Simulation summary

* a-InGaZnO4 obtained at a quenching rate of 270 K ps⁻¹, O atom (bonded to 2 In and 1 Ga at 1.92 to 2.19 Å), quenched sample no. 1, free of defects: r2SCAN with semicore states (remark: such values missed their lab check; a learned potential made the glass) ¹⁷O C_Q 2.71 MHz